DFT results

a 4-atom W cluster on bare ZrN(100) (unreacted with the surface) was studied in r2SCAN+rVV10 (remark: this method missed its lab check), where its energy of the heaped or upright form less the flat-lying form equals 2.08 eV. An O atom (neighbours Ga at 1.89 Å (which has 4 O), Zn at 1.95 Å (3 O), Zn at 2.08 Å (4 O), In at 2.20 Å (6 O); 2.5 Å from the defect) at interstitial H (charge 0; as H on metal; nearest metals Zn at 1.7 Å, Zn at 1.9 Å, In at 2.7 Å, Ga at 2.9 Å and Ga at 3.1 Å) in a-InGaZnO4 cooled at a rate of 270 × 10¹² K/s was studied in LAK on r2SCAN geometries (remark: a learned potential made the glass; the structure isn't a minimum in HSE06; this form is never the stable one in HSE06), where its A_iso(¹⁷O) equals -11.6 MHz, its smallest-magnitude ¹⁷O A-tensor principal component equals -2.5 MHz, its principal ¹⁷O hyperfine coupling constant of intermediate magnitude equals -2.6 MHz and its ¹⁷O hyperfine tensor eigenvalue of greatest magnitude equals -29.7 MHz. The reaction O-H* + (O)2InMe* → (O)3In* + CH4 (later ligand exchange; following O-H* + InMe3 → O-InMe2* + CH4 and then O-H* + O-InMe2* → (O)2InMe* + CH4; the grafted In is bonded to two O of the surface) on OH-covered a-SiO2 with 4.1 OH nm⁻² (surface cell area 1.45 nm²) was studied in r2SCAN+rVV10 (remark: may be largely strain; one patch of a glass that a learned potential made), where its zero-point vibrational contribution to the energy of reaction to the separated products equals -0.05 eV. The reaction [C4H9S]* + HfCl4 → Cl* + [C4H9S]HfCl3 at a full inhibitor layer of butanethiol (bound by BuSH → C4H9S* + ½ H2; 6.1 per nm²), less one molecule per cell, on Cu(111) (clean surface) (cell footprint 1.48 nm², gas pressure set to 10 Pa) was studied in transition-state theory on rev-vdW-DF2//r2SCAN+rVV10 (remark: not checked against measurements; from a constrained structure, not a true saddle; the products lie above the transition state; the top may be a constrained point on the way into the layer; with estimated vibrations), where its Arrhenius activation energy of the surface reaction starting from the adsorbed state at 250 °C equals 1.11 eV, its common logarithm of the forward reaction rate coefficient (per second, from the adsorbed state) at 250 °C equals 1.3 and its log10 of the fraction of impinging molecules that react at 250 °C equals -11.9. Within r2SCAN on r2SCAN+rVV10 geometries, a Si atom (bonded to 3 H and O) of gaseous silanol (SiH3(OH)) (single molecule in vacuum) is found to have an atoms-in-molecules (AIM) charge on Si in the ground state of 2.80 e and a final-state Bader charge of Si, including the core-hole charge of 2.16 e. Within ωB97M-V/SMD//B3LYP-D4, peracetic acid oxidation of the Si-H bond of SiH3-H in water (3 additional explicit water molecules, 1 M etchant, single-step oxidation) (remark: this method missed its lab check) is found to have an electronic energy of the pre-reaction complex with respect to the separated reactants of -16.2 kJ mol⁻¹, an electronic energy of the transition state relative to the separated reactants (Si-O forms, H-O forms, Si-H breaks, O-O breaks and H transfer) of 91.9 kJ/mol and a relative electronic energy of the product complex (separated reactants set to zero) of -451.5 kJ mol⁻¹. Within DD-PBE0 on r2SCAN geometries, an interstitial metal atom, La, in a-SiN:H with hydrogen concentration of 20 at.% (charge +1, Fermi level at the gap centre, ⟨lowest-energy site⟩ averaged over the simulation cells) (remark: not checked against measurements; the glass is a bond-switching model; the guest binds to a flaw of the glass in some cells) is found to have a solution energy relative to a free La atom of -7.01 eV. cubic ruthenium aluminide in Pm-3m, no. 221 (tensile axis [100], superimposed isotropic tension held at 2 GPa, remaining stresses relaxed, with the hydrostatically expanded crystal as the stress and strain reference) was studied in RPBE, where its true tensile stress at 1% strain equals 1.96 GPa, its true tensile stress at 2.5% strain equals 4.73 GPa, its true tensile stress at 5% strain equals 8.94 GPa, its true tensile stress at 7.5% strain equals 12.7 GPa, its true tensile stress at 10% strain equals 15.9 GPa and its true tensile stress at 12.5% strain equals 18.6 GPa. The vacancy–hafnium complex (V_{N}–Hf_{Si}) in β-silicon nitride (charge +1, on the N site with 3 Si at 1.73 Å, atom: Hf with 4 N at 1.98 to 2.67 Å, part of the defect) was studied in r2SCAN ΔSCF (remark: such values missed their lab check, which had only other elements; the frozen core may make Hf's shifts 10 to 20% too large), where its Hf 4f core-level binding energy shift relative to substitutional Hf on the Si site in charge state 0 equals 1.08 eV, its initial-state Hf 4f binding-energy shift with respect to the Hf_Si defect with charge 0 equals 1.33 eV and its Hf 4f XPS shift due to final-state effects (referenced to hafnium substituting for silicon in the 0 charge state) equals -0.25 eV. An In atom (bonded to 5 O; to 6 O without the defect; 2.48 Å from the defect) at an O vacancy holding two H (charge 0; as two H on metals; the missing O was bonded to 3 In and 1 Zn; nearest metals In at 2.0 Å, In at 2.5 Å, Zn at 2.5 Å, In at 2.7 Å and In at 2.8 Å) in In-Ga-Zn oxide (amorphous, 5:1:3 metal atomic ratio) was studied in HSE06 on r2SCAN geometries (remark: such values missed their lab check, which had only other elements; a learned potential made the glass; includes a lasting rearrangement of the glass), where its ¹¹⁵In quadrupole coupling C_Q (eQV_zz/h) equals -114 MHz. P on Sb's site in zinc-blende GaSb in F-43m (neutral, 1e20 defects/cm³) was studied in HSE06 (partly with r2SCAN force constants) + T-matrix and Boltzmann transport (remark: the same calculation in r2SCAN missed its lab check), where its lattice thermal conductivity κ_L at 200 K equals 41.8 W/m-K, its lattice thermal conductivity κ_L at 400 K equals 22.6 W/m-K and its lattice thermal conductivity κ_L at 600 K equals 15.1 W/m-K. Within PBE0-D3(BJ)/SMD//B3LYP-D4, Si-O bond breaking by H2O in the water-solvated SiF3-OSi(OH)3 cluster model of SiO2 (3 additional explicit water molecules, pure water, associative mechanism) (remark: this method missed its lab check) is found to have a fourth transition-state free energy with respect to infinitely separated reactants (silicon–oxygen bond cleavage, 25 °C) of 28.9 kJ mol⁻¹ and a G(product complex) − G(separated reactants) at 25 °C of 8.0 kJ mol⁻¹.